Relaxed structures from a DFT study of Co on Al's site at the threading edge (a-type) dislocation in AlN (P63mc)

They can include metastable forms and reference structures, such as a clean host or a free molecule. Learned potentials proposed many of the starting structures, and made any amorphous part.

The defect in the perfect supercell (Al335CoN336, charge +2), relaxed in r2SCAN:
672
Lattice="17.088 -18.8346 0 20.1949 18.8346 0 0 0 9.9566" pbc="T T T"
Al 15.48 -14.336 0.018
Al 18.697 -14.335 0.018
Al 1.539 -0.952 0.018
Al 35.744 -0.952 0.018
Al 3.147 1.834 0.018
Al 34.136 1.834 0.018
N 17.088 -17.041 1.8
N 15.53 -14.351 1.894
N 18.647 -14.351 1.894
N 21.747 -14.351 1.889
N 10.875 -11.66 1.884
N 13.983 -11.663 1.886
N 17.088 -11.665 1.891
N 20.194 -11.663 1.885
N 23.301 -11.661 1.884
N 9.321 -8.969 1.882
N 12.428 -8.971 1.883
N 15.535 -8.972 1.884
N 18.641 -8.972 1.884
N 21.747 -8.971 1.882
N 24.855 -8.969 1.881
N 7.766 -6.277 1.882
N 10.874 -6.279 1.881
N 13.981 -6.28 1.881
N 17.088 -6.28 1.881
N 20.195 -6.28 1.881
N 23.302 -6.28 1.88
N 26.409 -6.278 1.88
N 29.517 -6.277 1.881
N 6.211 -3.586 1.885
N 9.319 -3.587 1.882
N 12.427 -3.588 1.88
N 15.534 -3.589 1.879
N 18.641 -3.589 1.879
N 21.749 -3.588 1.879
N 24.856 -3.588 1.879
N 27.964 -3.587 1.881
N 31.072 -3.586 1.884
N 1.55 -0.901 1.894
N 4.656 -0.894 1.891
N 7.764 -0.896 1.884
N 10.872 -0.897 1.881
N 13.98 -0.897 1.879
N 17.088 -0.898 1.878
N 20.195 -0.898 1.878
N 23.303 -0.897 1.879
N 26.411 -0.897 1.88
N 29.519 -0.896 1.884
N 32.627 -0.894 1.891
N 35.733 -0.901 1.894
N 3.109 1.798 1.894
N 6.21 1.794 1.885
N 9.318 1.794 1.882
N 12.426 1.794 1.879
N 15.534 1.794 1.878
N 18.642 1.793 1.878
N 21.749 1.794 1.878
N 24.857 1.794 1.879
N 27.965 1.794 1.882
N 31.073 1.794 1.885
N 34.174 1.799 1.894
N 7.766 4.484 1.884
N 10.873 4.484 1.88
N 13.981 4.484 1.879
N 17.088 4.484 1.878
N 20.195 4.484 1.878
N 23.303 4.484 1.879
N 26.41 4.484 1.881
N 29.517 4.484 1.884
N 32.625 4.483 1.889
N 9.32 7.175 1.881
N 12.428 7.175 1.879
N 15.535 7.176 1.879
N 18.642 7.176 1.879
N 21.749 7.176 1.879
N 24.856 7.176 1.88
N 27.963 7.175 1.882
N 10.875 9.866 1.88
N 13.982 9.867 1.88
N 17.088 9.867 1.88
N 20.195 9.867 1.881
N 23.302 9.867 1.881
N 26.408 9.867 1.881
N 15.536 12.559 1.882
N 18.642 12.558 1.884
N 21.748 12.558 1.884
N 24.854 12.559 1.883
N 20.195 15.25 1.889
N 17.091 15.25 1.885
N 23.3 15.25 1.886
Al 13.964 -15.237 2.496
Al 17.088 -15.191 2.473
Al 20.213 -15.237 2.496
Al 12.42 -12.548 2.478
Al 15.53 -12.535 2.486
Al 18.647 -12.535 2.486
Al 21.756 -12.548 2.478
Al 10.871 -9.861 2.473
Al 13.979 -9.857 2.475
Al 17.088 -9.855 2.477
Al 20.198 -9.857 2.474
Al 23.305 -9.861 2.472
Al 26.411 -9.864 2.47
Al 9.321 -7.174 2.471
Al 12.428 -7.172 2.471
Al 15.535 -7.17 2.472
Al 18.642 -7.169 2.471
Al 21.749 -7.171 2.47
Al 24.856 -7.173 2.47
Al 27.961 -7.176 2.47
Al 4.666 -4.491 2.475
Al 7.771 -4.486 2.472
Al 10.877 -4.484 2.47
Al 13.982 -4.482 2.47
Al 17.089 -4.481 2.469
Al 20.195 -4.482 2.469
Al 23.301 -4.483 2.469
Al 26.407 -4.485 2.47
Al 29.511 -4.487 2.472
Al 3.123 -1.809 2.486
Al 6.223 -1.799 2.477
Al 9.326 -1.795 2.472
Al 12.43 -1.793 2.469
Al 15.536 -1.793 2.468
Al 18.642 -1.792 2.468
Al 21.747 -1.793 2.468
Al 24.853 -1.794 2.469
Al 27.957 -1.796 2.471
Al 31.06 -1.799 2.477
Al 34.16 -1.809 2.486
Al 1.602 0.869 2.474
Al 4.682 0.891 2.486
Al 7.776 0.895 2.475
Al 10.879 0.897 2.47
Al 13.983 0.897 2.468
Al 17.089 0.897 2.467
Al 20.194 0.897 2.467
Al 23.3 0.896 2.468
Al 26.404 0.896 2.47
Al 29.507 0.895 2.474
Al 32.601 0.891 2.486
Al 35.681 0.869 2.473
Al 6.225 3.59 2.478
Al 9.328 3.588 2.472
Al 12.431 3.587 2.469
Al 15.536 3.587 2.467
Al 18.641 3.586 2.467
Al 21.747 3.586 2.467
Al 24.852 3.587 2.469
Al 27.956 3.588 2.472
Al 31.058 3.59 2.478
Al 7.773 6.282 2.473
Al 10.878 6.279 2.47
Al 13.983 6.277 2.468
Al 17.088 6.276 2.468
Al 20.194 6.276 2.468
Al 23.3 6.276 2.469
Al 26.406 6.278 2.47
Al 29.51 6.281 2.473
Al 12.428 8.968 2.469
Al 15.534 8.966 2.469
Al 18.641 8.965 2.47
Al 21.748 8.965 2.47
Al 24.855 8.967 2.47
Al 27.96 8.97 2.471
Al 13.979 11.656 2.47
Al 17.086 11.653 2.472
Al 20.195 11.652 2.473
Al 23.303 11.654 2.473
Al 26.41 11.657 2.471
Al 15.529 14.343 2.475
Al 18.638 14.339 2.478
Al 21.751 14.339 2.478
Al 20.195 17.021 2.497
N 17.088 -15.258 4.36
N 13.982 -15.247 4.388
N 20.194 -15.248 4.388
N 12.43 -12.557 4.377
N 15.536 -12.562 4.382
N 18.64 -12.562 4.382
N 21.747 -12.558 4.377
N 10.875 -9.866 4.372
N 13.983 -9.869 4.375
N 17.088 -9.869 4.375
N 20.194 -9.869 4.374
N 23.301 -9.867 4.372
N 26.408 -9.866 4.37
N 9.321 -7.175 4.371
N 12.428 -7.177 4.371
N 15.535 -7.177 4.371
N 18.641 -7.177 4.371
N 21.748 -7.177 4.37
N 24.855 -7.175 4.369
N 27.963 -7.175 4.369
N 4.658 -4.481 4.375
N 7.766 -4.483 4.372
N 10.874 -4.485 4.37
N 13.981 -4.485 4.369
N 17.088 -4.486 4.369
N 20.195 -4.486 4.368
N 23.302 -4.485 4.369
N 26.409 -4.484 4.369
N 29.517 -4.483 4.371
N 3.104 -1.79 4.383
N 6.211 -1.792 4.375
N 9.319 -1.793 4.371
N 12.427 -1.794 4.369
N 15.534 -1.795 4.368
N 18.641 -1.794 4.367
N 21.749 -1.794 4.367
N 24.856 -1.794 4.369
N 27.964 -1.793 4.371
N 31.072 -1.792 4.375
N 34.18 -1.79 4.382
N 1.544 0.902 4.36
N 4.655 0.898 4.382
N 7.764 0.897 4.374
N 10.872 0.897 4.37
N 13.98 0.897 4.368
N 17.088 0.897 4.367
N 20.195 0.897 4.367
N 23.303 0.897 4.368
N 26.411 0.897 4.37
N 29.52 0.897 4.374
N 32.628 0.898 4.382
N 35.739 0.902 4.36
N 6.212 3.586 4.377
N 9.319 3.587 4.371
N 12.427 3.587 4.369
N 15.534 3.587 4.367
N 18.642 3.588 4.367
N 21.749 3.588 4.367
N 24.856 3.587 4.369
N 27.964 3.587 4.372
N 31.071 3.587 4.377
N 7.766 6.277 4.372
N 10.873 6.278 4.369
N 13.981 6.278 4.368
N 17.088 6.279 4.368
N 20.195 6.279 4.368
N 23.303 6.279 4.369
N 26.41 6.278 4.37
N 29.517 6.278 4.373
N 12.428 8.97 4.369
N 15.534 8.97 4.369
N 18.642 8.97 4.369
N 21.749 8.97 4.37
N 24.856 8.97 4.37
N 27.963 8.969 4.371
N 13.982 11.661 4.37
N 17.088 11.661 4.371
N 20.195 11.661 4.372
N 23.302 11.661 4.372
N 26.408 11.661 4.371
N 15.537 14.353 4.374
N 18.642 14.353 4.377
N 21.749 14.353 4.377
N 20.195 17.042 4.388
Al 17.088 -17.041 4.948
Al 15.526 -14.343 4.964
Al 18.65 -14.342 4.965
Al 21.763 -14.342 4.969
Al 10.868 -11.654 4.963
Al 13.975 -11.652 4.968
Al 20.202 -11.652 4.968
Al 23.309 -11.654 4.963
Al 17.088 -11.649 4.969
Al 9.319 -8.967 4.96
Al 12.425 -8.965 4.962
Al 15.534 -8.963 4.963
Al 18.643 -8.962 4.963
Al 21.752 -8.964 4.961
Al 24.858 -8.966 4.96
Al 7.768 -6.279 4.961
Al 10.875 -6.277 4.96
Al 13.981 -6.275 4.96
Al 17.089 -6.274 4.96
Al 20.196 -6.275 4.959
Al 23.303 -6.276 4.959
Al 26.409 -6.278 4.959
Al 29.514 -6.28 4.96
Al 6.218 -3.591 4.963
Al 9.324 -3.588 4.96
Al 12.429 -3.586 4.959
Al 15.536 -3.585 4.958
Al 18.642 -3.585 4.958
Al 21.748 -3.586 4.957
Al 24.854 -3.587 4.958
Al 27.959 -3.589 4.96
Al 31.065 -3.592 4.963
Al 1.556 -0.908 4.964
Al 4.669 -0.902 4.969
Al 7.774 -0.898 4.963
Al 10.878 -0.897 4.96
Al 13.983 -0.896 4.957
Al 17.089 -0.896 4.957
Al 20.195 -0.896 4.957
Al 23.3 -0.897 4.957
Al 26.405 -0.898 4.959
Al 29.509 -0.899 4.963
Al 32.614 -0.902 4.969
Al 35.727 -0.908 4.965
Al 3.118 1.798 4.964
Al 6.224 1.796 4.968
Al 9.327 1.794 4.961
Al 12.431 1.794 4.958
Al 15.536 1.794 4.957
Al 18.642 1.793 4.956
Al 21.747 1.793 4.957
Al 24.852 1.793 4.958
Al 27.956 1.794 4.961
Al 31.059 1.795 4.968
Al 34.165 1.797 4.964
Al 7.776 4.488 4.963
Al 10.879 4.485 4.959
Al 13.983 4.484 4.957
Al 17.089 4.483 4.957
Al 20.194 4.483 4.957
Al 23.3 4.483 4.957
Al 26.404 4.485 4.959
Al 29.507 4.487 4.963
Al 32.608 4.492 4.97
Al 9.325 7.177 4.96
Al 12.43 7.175 4.958
Al 15.535 7.173 4.957
Al 18.641 7.172 4.957
Al 21.747 7.172 4.958
Al 24.853 7.174 4.959
Al 27.958 7.176 4.96
Al 10.876 9.866 4.959
Al 13.981 9.864 4.959
Al 17.087 9.861 4.959
Al 20.195 9.86 4.96
Al 23.302 9.861 4.96
Al 26.408 9.865 4.96
Al 18.64 12.547 4.963
Al 21.749 12.547 4.963
Al 15.533 12.551 4.961
Al 24.857 12.552 4.962
Al 17.085 15.238 4.968
Al 20.195 15.23 4.97
Al 23.305 15.238 4.968
N 17.088 -17.041 6.847
N 15.542 -14.36 6.876
N 18.634 -14.36 6.876
N 21.746 -14.352 6.868
N 10.875 -11.661 6.863
N 13.985 -11.666 6.869
N 17.088 -11.664 6.868
N 20.192 -11.666 6.868
N 23.301 -11.661 6.862
N 9.321 -8.969 6.86
N 12.429 -8.972 6.862
N 15.535 -8.972 6.863
N 18.641 -8.972 6.863
N 21.747 -8.972 6.861
N 24.855 -8.97 6.859
N 7.766 -6.277 6.86
N 10.874 -6.279 6.86
N 13.981 -6.28 6.86
N 17.088 -6.28 6.86
N 20.195 -6.28 6.859
N 23.302 -6.28 6.859
N 26.409 -6.278 6.858
N 29.517 -6.277 6.859
N 6.211 -3.585 6.863
N 9.319 -3.587 6.86
N 12.427 -3.588 6.859
N 15.534 -3.589 6.858
N 18.641 -3.589 6.857
N 21.749 -3.589 6.857
N 24.856 -3.588 6.858
N 27.964 -3.587 6.86
N 31.072 -3.585 6.863
N 1.549 -0.885 6.876
N 4.656 -0.895 6.868
N 7.764 -0.896 6.863
N 10.872 -0.897 6.859
N 13.98 -0.897 6.857
N 17.088 -0.898 6.856
N 20.195 -0.897 6.856
N 23.303 -0.897 6.857
N 26.411 -0.897 6.859
N 29.519 -0.896 6.863
N 32.627 -0.895 6.868
N 35.734 -0.885 6.876
N 3.094 1.792 6.876
N 6.207 1.794 6.868
N 9.317 1.794 6.861
N 12.426 1.794 6.858
N 15.534 1.793 6.857
N 18.642 1.793 6.856
N 21.749 1.793 6.856
N 24.857 1.794 6.858
N 27.966 1.794 6.861
N 31.076 1.794 6.868
N 34.189 1.792 6.876
N 7.766 4.484 6.862
N 10.873 4.484 6.859
N 13.981 4.484 6.857
N 17.088 4.484 6.856
N 20.195 4.484 6.856
N 23.303 4.484 6.857
N 26.41 4.484 6.859
N 29.517 4.484 6.863
N 32.625 4.483 6.869
N 9.32 7.175 6.86
N 12.428 7.176 6.858
N 15.535 7.176 6.857
N 18.642 7.176 6.857
N 21.749 7.176 6.858
N 24.856 7.176 6.859
N 27.963 7.175 6.86
N 10.875 9.866 6.858
N 13.982 9.867 6.858
N 17.089 9.867 6.859
N 20.195 9.867 6.859
N 23.302 9.867 6.86
N 26.408 9.867 6.86
N 15.537 12.56 6.861
N 18.642 12.558 6.862
N 21.748 12.558 6.863
N 24.854 12.56 6.862
N 20.195 15.25 6.868
N 17.092 15.253 6.868
N 23.298 15.253 6.869
Al 17.088 -15.257 7.404
Al 23.305 -9.861 7.45
Al 26.411 -9.864 7.448
Al 9.321 -7.174 7.449
Al 12.428 -7.172 7.449
Al 15.535 -7.17 7.449
Al 18.642 -7.17 7.449
Al 21.749 -7.172 7.448
Al 24.856 -7.173 7.448
Al 27.962 -7.176 7.448
Al 10.877 -4.484 7.449
Al 13.982 -4.482 7.448
Al 17.089 -4.481 7.447
Al 20.195 -4.482 7.447
Al 23.301 -4.483 7.447
Al 26.407 -4.485 7.448
Al 29.512 -4.487 7.449
Al 9.326 -1.795 7.45
Al 12.43 -1.793 7.448
Al 15.536 -1.792 7.446
Al 18.642 -1.792 7.446
Al 21.748 -1.793 7.446
Al 24.853 -1.794 7.447
Al 27.958 -1.796 7.449
Al 1.545 0.902 7.404
Al 10.878 0.897 7.448
Al 13.983 0.897 7.446
Al 17.089 0.897 7.445
Al 20.195 0.897 7.445
Al 23.3 0.896 7.446
Al 26.405 0.896 7.448
Al 35.738 0.902 7.404
Al 9.327 3.588 7.45
Al 12.431 3.587 7.447
Al 15.536 3.587 7.446
Al 18.641 3.586 7.445
Al 21.747 3.586 7.446
Al 24.852 3.587 7.447
Al 27.956 3.588 7.45
Al 10.878 6.279 7.448
Al 13.983 6.277 7.447
Al 17.088 6.276 7.446
Al 20.194 6.276 7.446
Al 23.3 6.276 7.447
Al 26.406 6.278 7.449
Al 12.428 8.968 7.447
Al 15.534 8.966 7.447
Al 18.641 8.965 7.448
Al 21.748 8.965 7.448
Al 24.855 8.967 7.449
Al 27.96 8.97 7.449
Al 13.979 11.657 7.449
Al 17.086 11.654 7.45
Al 26.41 11.658 7.45
Al 13.969 -15.24 7.452
Al 20.207 -15.24 7.452
Al 12.421 -12.549 7.454
Al 15.535 -12.547 7.452
Al 18.641 -12.547 7.452
Al 21.756 -12.549 7.454
Al 10.872 -9.862 7.451
Al 13.98 -9.86 7.452
Al 17.088 -9.857 7.453
Al 20.196 -9.859 7.451
Al 4.665 -4.488 7.452
Al 7.771 -4.486 7.45
Al 3.115 -1.798 7.452
Al 6.221 -1.798 7.453
Al 31.062 -1.798 7.453
Al 34.168 -1.798 7.452
Al 4.668 0.892 7.451
Al 7.774 0.895 7.451
Al 29.509 0.895 7.451
Al 32.615 0.892 7.451
Al 6.224 3.59 7.454
Al 31.059 3.59 7.454
Al 7.773 6.281 7.45
Al 29.51 6.281 7.451
Al 20.195 11.653 7.451
Al 23.303 11.654 7.45
Al 15.53 14.346 7.451
Al 18.638 14.34 7.454
Al 21.751 14.341 7.454
Al 20.195 17.027 7.452
N 23.3 -9.867 9.35
N 26.408 -9.866 9.348
N 9.321 -7.174 9.349
N 12.429 -7.178 9.349
N 15.535 -7.178 9.35
N 18.641 -7.179 9.349
N 21.747 -7.178 9.348
N 24.855 -7.175 9.348
N 27.963 -7.174 9.348
N 10.874 -4.485 9.348
N 13.981 -4.486 9.348
N 17.088 -4.486 9.347
N 20.195 -4.486 9.347
N 23.302 -4.486 9.347
N 26.41 -4.484 9.348
N 29.518 -4.482 9.349
N 9.318 -1.793 9.35
N 12.426 -1.794 9.347
N 15.534 -1.795 9.346
N 18.641 -1.795 9.346
N 21.749 -1.794 9.346
N 24.857 -1.794 9.347
N 27.966 -1.793 9.349
N 10.871 0.896 9.348
N 13.98 0.896 9.346
N 17.088 0.897 9.345
N 20.195 0.897 9.345
N 23.303 0.896 9.346
N 26.412 0.896 9.348
N 9.319 3.586 9.349
N 12.427 3.587 9.347
N 15.534 3.587 9.346
N 18.642 3.588 9.345
N 21.749 3.587 9.346
N 24.857 3.587 9.347
N 27.964 3.586 9.35
N 10.873 6.278 9.348
N 13.981 6.278 9.346
N 17.088 6.279 9.346
N 20.195 6.279 9.346
N 23.303 6.279 9.347
N 26.41 6.278 9.348
N 12.428 8.97 9.347
N 15.534 8.97 9.347
N 18.642 8.97 9.348
N 21.749 8.97 9.348
N 24.856 8.97 9.348
N 27.963 8.97 9.349
N 13.982 11.663 9.348
N 17.088 11.662 9.35
N 26.408 11.662 9.35
N 17.088 -15.327 9.382
N 13.977 -15.245 9.356
N 20.199 -15.245 9.356
N 12.43 -12.557 9.354
N 15.546 -12.579 9.356
N 18.63 -12.579 9.355
N 21.746 -12.557 9.354
N 10.876 -9.866 9.35
N 13.986 -9.873 9.352
N 17.088 -9.875 9.354
N 20.19 -9.873 9.351
N 4.657 -4.477 9.352
N 7.765 -4.482 9.35
N 3.093 -1.773 9.356
N 6.206 -1.79 9.354
N 31.077 -1.789 9.354
N 34.19 -1.773 9.356
N 1.484 0.937 9.382
N 4.635 0.898 9.356
N 7.759 0.896 9.351
N 29.524 0.896 9.351
N 32.648 0.898 9.356
N 35.799 0.937 9.383
N 6.212 3.585 9.354
N 31.071 3.586 9.354
N 7.765 6.277 9.351
N 29.518 6.278 9.351
N 20.195 11.662 9.351
N 23.303 11.662 9.35
N 15.538 14.358 9.351
N 18.641 14.353 9.354
N 21.749 14.353 9.354
N 20.195 17.036 9.356
Co 17.088 -17.041 9.936
Al 21.773 -14.336 9.947
Al 10.867 -11.653 9.942
Al 13.974 -11.653 9.945
Al 20.203 -11.653 9.944
Al 23.31 -11.653 9.941
Al 9.319 -8.967 9.939
Al 12.426 -8.966 9.94
Al 15.535 -8.963 9.942
Al 18.642 -8.963 9.942
Al 21.751 -8.965 9.939
Al 24.858 -8.966 9.938
Al 7.768 -6.279 9.939
Al 10.875 -6.277 9.938
Al 13.982 -6.275 9.938
Al 17.089 -6.274 9.938
Al 20.196 -6.275 9.937
Al 23.302 -6.277 9.937
Al 26.408 -6.278 9.937
Al 29.514 -6.28 9.938
Al 6.218 -3.59 9.942
Al 9.324 -3.588 9.939
Al 12.43 -3.587 9.937
Al 15.536 -3.586 9.936
Al 18.642 -3.585 9.936
Al 21.748 -3.586 9.936
Al 24.854 -3.588 9.936
Al 27.959 -3.589 9.938
Al 31.065 -3.591 9.942
Al 7.772 -0.899 9.942
Al 10.878 -0.897 9.938
Al 13.983 -0.896 9.936
Al 17.089 -0.896 9.935
Al 20.195 -0.896 9.935
Al 23.3 -0.897 9.935
Al 26.406 -0.898 9.937
Al 29.511 -0.899 9.941
Al 6.224 1.797 9.944
Al 9.325 1.794 9.939
Al 12.43 1.794 9.936
Al 15.536 1.794 9.935
Al 18.642 1.793 9.934
Al 21.747 1.793 9.935
Al 24.853 1.793 9.936
Al 27.958 1.794 9.939
Al 31.059 1.797 9.944
Al 7.778 4.488 9.941
Al 10.879 4.485 9.937
Al 13.983 4.484 9.935
Al 17.089 4.483 9.935
Al 20.194 4.483 9.935
Al 23.3 4.483 9.936
Al 26.404 4.484 9.938
Al 29.506 4.487 9.941
Al 32.599 4.498 9.947
Al 9.325 7.177 9.938
Al 12.43 7.175 9.936
Al 15.535 7.173 9.936
Al 18.641 7.172 9.936
Al 21.747 7.172 9.936
Al 24.853 7.174 9.937
Al 27.958 7.177 9.939
Al 10.875 9.866 9.937
Al 13.981 9.864 9.937
Al 17.087 9.861 9.937
Al 20.195 9.86 9.938
Al 23.302 9.861 9.938
Al 26.408 9.865 9.938
Al 18.639 12.546 9.941
Al 21.75 12.546 9.941
Al 15.533 12.553 9.939
Al 24.856 12.553 9.94
Al 17.086 15.237 9.944
Al 20.195 15.219 9.947
Al 23.304 15.237 9.945
Al 17.088 -11.652 9.951
Al 4.667 -0.9 9.951
Al 32.616 -0.901 9.951
